First-principles data

Within r²SCAN+U, monoclinic Co2 F6 Li1 (C2) is found to have a magnetization M of 0.11 μB/atom.

Within r2SCAN, HfAl3Si (Cmcm) is found to have an atomic volume of 17.6 Å^3/atom.

Mn2Ni3Si3 (P63/mmc) was studied in r2SCAN, where its atomic volume equals 11.7 Å^3/atom.

Within r2SCAN, C40 chromium disilicide(10$\bar{1}$1) surface (no spin) (remark: may be polar) is found to have an E$_{surf}$ of 2.34 J/m2.

Within the relaxation of a second structure type (r²SCAN), SrI2 (P42/mnm) is found to have a shift in the uncorrected DFT energy gap on conversion to the CaF₂-type polymorph of -0.69 eV and a volume difference of the fluorite polymorph relative to the starting phase of -12.0 %.

orthorhombic Co2 Cu1 H1 K2 S4 (Aem2) was studied in r2SCAN, where its ρ$_{calc}$ equals 3.34 g/cm^3, its energy above the convex hull of competing phases equals 49 meV per atom and its E$_{coh}$ per atom equals 3.62 eV per atom.

rhombohedral Au1 Co1 S2 (R$\bar{3}$m) was studied in r2SCAN, where its atomic volume equals 16.9 Å^3/atom.

triclinic Al1 Co2 La1 O5 (P1) was studied in r²SCAN+U, where its maximum on-site magnetic moment equals 2.59 μ_B, its μ$_{0M}$ equals 0.10 T and its energy of the lowest non-ferromagnetic order relative to the ferromagnetic state equals -48 meV per magnetic atom.

Within r²SCAN+rVV10, Ti2SnO5 (C2/m) is found to have an E$_f$ of -2.77 eV per atom.

tetragonal As1 Ge2 In1(111) surface (I$\bar{4}$2d) was studied in r²SCAN+rVV10, where its E$_{surf}$ equals 0.77 J/m2.

Within PBEsol+DMFT at 600 K with J = 0.7 eV and a fixed double counting, TiMnRuAl (F-43m) (j: 0.7, double counting: fixed, bands: pbesol, kelvin: 600) is found to have a percentage of magnetic-ion-derived states at the poorer edge of the DMFT gap E$_g$, reported as 0 if E$_g$ is zero or set by a wide band of 0.00 %.

Within r²SCAN+rVV10, cubic Fe1 Pd1 Sb6 (Pn$\bar{3}$) is found to have a modulus of elasticity in shear of 59 GPa and an elastic modulus of 147 GPa.